Computed values

tetragonal InAlP$_2$ (indium aluminum phosphide) (space group P$\bar{4}$m2), Ru interstitial defect
functional: hybrid DFT (HSE06)
remark: a lower state may be missing; a charge may not be stable; this method missed its lab check
lowest stable charge state: -2 e

gaseous AlMe2(NC4H8), name: dimethyl(pyrrolidino)aluminium
functional: G0W0@ωB97X-D3(BJ)//ωB97X-D3(BJ)
remark: not checked against measurements
binding energy of the occupied level numbered 14 from the HOMO, degenerate sets counted once: 19.0 eV
binding energy of the occupied level numbered 15 from the HOMO, degenerate sets counted once: 19.1 eV
binding energy of the occupied level numbered 16 from the HOMO, degenerate sets counted once: 21.7 eV
binding energy of the occupied level numbered 17 from the HOMO, degenerate sets counted once: 23.0 eV
binding energy of the occupied level numbered 18 from the HOMO, degenerate sets counted once: 23.6 eV
binding energy of the occupied level numbered 19 from the HOMO, degenerate sets counted once: 27.6 eV

amorphous multicomponent oxide with In, Ga and Zn cations in a mole ratio of 1:4:1, O atom (neighbours Ga at 1.85 Å (which has 5 O), Ga at 1.87 Å (4 O), In at 2.27 Å (6 O)), defect-free, melt-quenched sample 3, broadened by 1 eV, energy scale aligned to the experimental peak of ZnO
functional: LAK with a full core hole on r2SCAN geometries
remark: not checked against measurements; a learned potential made the glass
O K-edge XAS peak cross-section (1st of 3 peaks): 0.98 Mb
O K-edge XAS peak cross-section (peak 2 of 3): 0.65 Mb
peak absorption cross section σ$_{peak}$ at the oxygen K edge (3rd peak out of 3): 0.41 Mb

amorphous InGaO_x (In/Ga = 1/5), O atom (bonded to 1 In and 2 Ga; 2.94 Å from the defect) at interstitial H (charge -1; as a hydroxyl; nearest metals Ga at 2.3 Å, Ga at 2.8 Å, Ga at 2.8 Å, Ga at 2.8 Å and Ga at 3.2 Å)
functional: LAK on r2SCAN geometries
remark: such values missed their lab check; a learned potential made the glass; the structure isn't a minimum in HSE06; metals trap two of the electrons, and in HSE06 such forms are almost never as stable as charge +1
¹⁷O quadrupolar coupling constant C_Q: 5.72 MHz

step H$_2$* + F* → HF* + H* on Mo(321) with a preadsorbed F coverage of 10.8 nm⁻², surface cell area 1.11 nm²
functional: rev-vdW-DF2
remark: this method missed its lab check on clean surfaces' barriers; it binds differently on the clean surface
coverage-induced shift of the transition-state energy from its clean-surface value, both relative to the gas phase: 1.15 eV

LiF(100), reaction Li(NH2)* → Li vacancy + Li(NH2)(g) at a top Li atom (originally bonded to 5 F), 1.18 nm² cell
functional: ωB97M-V//r2SCAN+rVV10
remark: not checked against measurements
desorption energy of the etching product: 3.43 eV

beta-Ga2O3 (space group C2/m), Cl on O's site next to Fe on Ga's site, charge +1, spin 5/2, on the O site with 3 Ga at a mean 1.91 Å and the Ga site with 6 O at a mean 2.00 Å, about C1 symmetry, nucleus: O with 3 Ga at 1.88 to 2.04 Å and 1 Fe at 2.13 Å, 2.13 Å from the atom with the most spin
functional: PBEsol on HSE06 geometries
isotropic hyperfine parameter a for ¹⁷O: -9.96 MHz
electron–nuclear dipolar coupling constant T for ¹⁷O (A∥ = A$_{iso}$ + 2T): -2.51 MHz
e²qQ/h for ¹⁷O: -2.11 MHz
spin-up minus spin-down electron count in the atom's Voronoi cell: 0.090 electrons

vitreous HfSiO$_4$, reaction Si-O + H2S → Si-SH + H-O of one molecule with one Si-O bond, at a 1.66 Å scissile bond chosen as representative, where the attacked silicon has 4 O ligands and the leaving oxygen binds 1 Si and 2 Hf at 100° and 101° to the bond
functional: r2SCAN on r2SCAN+rVV10 geometries
remark: the same calculation in r2SCAN+rVV10 missed its lab check on reaction energies; a learned potential made the glass; other bonds change too; the search is unsure in glasses with a metal
energy of the product minus that of the free molecule plus the empty glass: 1.81 eV

Si substituting for Ni at the coincidence interface of Si-terminated NiSi2(111) with N-terminated TiN(111), interface area per antisite atom 0.88 nm², commensurate at 7:12 surface cells, 10.9° twist, TiN strains -2.8% / -2.8%
functional: DFT (r2SCAN)
remark: not checked against measurements; an idealized interface, with no sites tried inside the TiN
min E$_{seg}$ vs. substitutional solute in bulk NiSi$_2$ (E$_{seg}$ < 0: segregation favored): -1.54 eV

bare Ru(0001) surface, band of the symmetric Si-Cl stretch of Cl bonded to Ru and Si (mixed with the Ru-Si stretch of Si bonded to three Cl and Ru; one mode per cell) at the reacting site after the step SiCl4 → SiCl3* + Cl*, cell area 1.0 nm²
functional: DFT-PBEsol
remark: the product may have lower forms
average bond length for the stretching mode: 2.187 Å

cubic Y$_2$O$_3$, interstitial O next to a Hf substitutional on Y, charge -1, on the Y site with 6 O at 2.25 to 2.33 Å, atom: Y with 7 O at 2.24 to 2.46 Å, 2.3 Å from the defect
functional: PBEsol ΔSCF on r2SCAN geometries
remark: such values missed their lab check, which had only other elements
Y 3d binding energy shift with respect to the corresponding site in the pristine bulk: -0.31 eV
ΔE$_B$(Y 3d) relative to the perfect-crystal Y site average: -0.34 eV

gas-phase ligand substitution of PtF$_6$ with SiH$_3$N(CH$_3$)$_2$, giving Pt(N(CH$_3$)$_2$)F$_5$ and releasing SiH$_3$F
functional: transition-state theory with Eckart tunneling on r2SCAN-D4//ωB97X-D3(BJ)
remark: not checked against measurements; in ωB97M-V at 300 °C it's limited by collisions, so only an upper bound; one step's saddle wasn't found in DFT; needs a change of spin, so may be far slower; overstated, as the saddle lies below the reactants; a path in another spin may be far faster; strong spin-orbit coupling is left out
log10 of the high-pressure-limit rate constant (cm³ molecule⁻¹ s⁻¹) for the triplet pathway at 100 °C: -9.5
log10 of the high-pressure-limit rate constant (cm³ molecule⁻¹ s⁻¹) for the triplet pathway at 200 °C: -9.5
log10 of the high-pressure-limit rate constant (cm³ molecule⁻¹ s⁻¹) for the triplet pathway at 300 °C: -9.5
log10 of the high-pressure-limit rate constant (cm³ molecule⁻¹ s⁻¹) for the triplet pathway at 400 °C: -9.4

P replacing one Si atom near the interface of the SiO$_2$/Si(001) stack after H addition, Si side of interface 1, d = 2.7 Å
functional: hybrid DFT (HSE06)
remark: one site in one model; shallow levels aren't counted; includes a wider rearrangement of the stack
stable charge state throughout the Si band gap: 0.00 e

F-covered monoclinic ZrO$_2$($\bar{1}$11), 18.0 F atoms/nm², reaction Zr* + 4 F* + 2 CH3CN(g) → Zr vacancy + ZrF4(CH3CN)2(g) at a top Zr atom (originally bonded to 6 F; already out on the surface, 6.4 Å from its lattice site), for a reconstructed variant of the surface, lateral cell area 1.33 nm²
functional: r2SCAN+rVV10
remark: not checked against measurements; the surface has many rebuilt forms, and lower ones may exist; the surface is metastable, as it has a lower form
energy change of the overall reaction per etched atom: 1.22 eV

amorphous In-Ga-Zn oxide (In:Ga:Zn = 1:1:2), Zn atom (bonded to 4 O; 2.81 Å from the defect) at interstitial H (charge -1; as a hydroxyl; nearest metals Zn at 2.4 Å, Zn at 2.4 Å, Zn at 2.5 Å, Zn at 2.8 Å and In at 2.9 Å)
functional: LAK on r2SCAN geometries
remark: such values missed their lab check; a learned potential made the glass; it may ionize in a larger cell; metals trap two of the electrons, and in HSE06 such forms are almost never as stable as charge +1; includes a lasting rearrangement of the glass; the sign means little, as η is near 1
electric quadrupole interaction constant C_Q(⁶⁷Zn): -11.5 MHz

H_i near the SiO$_2$/Si$_{0.75}$Ge$_{0.25}$(110) interface, Si$_{0.75}$Ge$_{0.25}$ coherently strained to Si, 1.3 Å from interface 1 in a-SiO$_2$, bonded to 1 O for q = +1 and to 1 Si for q = -1
functional: TASK
remark: one site in one model; shallow levels aren't counted; its rebonding leaves an atom further out short of a bond
stable charge state q at E$_F$ = E$_V$ (Si$_{0.75}$Ge$_{0.25}$): 0.00 e
lowest-energy charge state with the Fermi level at the Si$_{0.75}$Ge$_{0.25}$ CBM: -1 e

H–Ge(100)(2×1) with one Ge–H bond per dimer atom, surface Ge atom (bonded to 3 Ge, and to Al of the adsorbate; 0.1 Å above the adsorbate-free surface's top heavy atom) beside the adsorbed product of the step Ge-H* + AlMe3 → Ge-AlMe2* + CH4, at a coverage of 0.78/nm²
functional: PBEsol ΔSCF on r2SCAN+rVV10 geometries
remark: its lab check passed, but had no case like this; a 3p hole stands in for the 3d one; the product may have lower forms
BE(Ge 3d5/2) relative to E$_{vac}$ of the surface prior to adsorption (single-line experimental calibration): 33.47 eV
XPS chemical shift of Ge 3d5/2 from the substrate component: -0.23 eV

Mn at the Ir(111)/α-quartz SiO$_2$(0001) coincidence interface with O-terminated SiO$_2$, solute coverage 1 atom per 0.83 nm², 13:4 coincidence cell, 13.9° rotation, SiO$_2$ strained -0.4% and -0.4%
functional: DFT (r2SCAN)
remark: not checked against measurements; an idealized interface, with no sites tried inside the SiO2; the partner has distorted
solute binding energy at the most stable site relative to a substitutional site in bulk Ir, negative if bound: -1.82 eV

amorphous In-Ga-Zn oxide (In:Ga:Zn = 1:2:1), In atom (bonded to 6 O at 2.08 to 2.37 Å), defect-free, quenched sample 8
functional: LAK on r2SCAN geometries
remark: such values missed their lab check, which had only other elements; a learned potential made the glass
¹¹⁵In nuclear quadrupole coupling constant (C_Q): 200 MHz

wurtzite GaN with Ca on 25% of the cation sites and Nb on 12.5% of the cation sites, stress-free, one quasi-random Ga30Ca12Nb6N48 cell, uniform polarization reversal through the layered hexagonal structure
functional: DFT (LDA)
remark: not checked against measurements
ΔE$_{sw}$ (switching barrier): 182.9 meV per formula unit
E$_{reversed}$ − E$_{initial}$ (dopants fixed in place): 10.8 meV per formula unit
P$_s$ = ΔP/2 along the c axis: 118.6 μC/cm2

short-circuited Au(111)/ZrO$_2$(001)/Au(111) capacitor with a polar Pca2_1 film, film: 8 cation layers, single domain, electrodes: FCC Au strained to film, interfaces: abrupt, polarization reference: cubic fluorite
functional: PBEsol with a finer k-mesh on r2SCAN+rVV10 geometries
remark: the same calculation in HSE06 missed its lab check; an electrode reconstructed
n-type SBH (polarization away from the interface): 2.38 eV
electron SBH at the interface on the head side of the polarization vector: 2.56 eV
p-type SBH (polarization away from the interface): 1.53 eV
Schottky barrier for holes Φ$_{Bp}$ (P toward the contact): 1.35 eV

sinoite (Si$_2$N$_2$O), O vacancy next to an Al substitutional on Si, lowest formation energy configuration for each q
functional: hybrid DFT (HSE06)
remark: not checked against measurements
ΔE$_{form}$ at ε$_{vol}$ = -1.5% (hydrostatic), q = -1, E$_F$ at VBM: 23 meV
ΔE$_{form}$ at ε$_{vol}$ = +1.5% (hydrostatic), q = -1, E$_F$ at VBM: -16 meV
E$_{form}$(ε$_{biax}$ = -2%) − E$_{form}$(ε$_{biax}$ = 0), (001) plane, q = -1, E$_F$ = E$_V$: -62 meV
E$_{form}$(ε$_{biax}$ = +2%) − E$_{form}$(ε$_{biax}$ = 0), (001) plane, q = -1, E$_F$ = E$_V$: 79 meV
formation energy change ΔE$_{form}$ at the VBM for defect charge -1 (uniaxial stress ∥ [100], -1% strain): -69 meV
formation energy change ΔE$_{form}$ at the VBM for defect charge -1 (uniaxial stress ∥ [100], +1% strain): 59 meV

gaseous MoCl4(NCMe)2, name: bis(acetonitrile)tetrachloromolybdenum
functional: binary-encounter-Bethe (BEB) theory on G0W0 levels//ωB97X-D3(BJ)
remark: not checked against measurements
total ionization cross section at an incident electron energy of 70 eV: 35.3 Å²
total ionization cross section at an incident electron energy of 100 eV: 33.7 Å²
total ionization cross section at an incident electron energy of 200 eV: 26.1 Å²
total ionization cross section at an incident electron energy of 500 eV: 15.1 Å²
total ionization cross section at an incident electron energy of 1000 eV: 9.07 Å²

pristine In$_{0.5}$Ga$_{0.5}$As(110), C atom (bonded to O and 2 C) of intact adsorbed hexafluoroacetylacetone (enol), at a coverage of 0.69/nm²
functional: PBEsol ΔSCF on r2SCAN+rVV10 geometries
remark: its lab check passed, but had no case like this; the alloy is an ordered stand-in; less sure, as electrons probably drifted into a level that the hole pulls down
BE(C 1s) relative to E$_{vac}$ of the surface prior to adsorption (single-line experimental calibration): 290.94 eV